## Cu (Fm-3m), Cl-N pair (Cl on Cu's site and interstitial N), 108-site supercell, 3.84 Å apart, sharing 1 host neighbour, N beside 6 Cu
DFT-r2SCAN results
shortest N-Cu interatomic distance: 1.90 angstrom